Calculated properties

SCAN predicts that a sheet of Mo4TeSeS6 (remark: doubtful: it includes the strain energy of another functional's geometry) has a ΔE_mix vs. isostructural 2D Mo2SeS3 and 2D Mo2TeS3 of 1.125 meV atom⁻¹.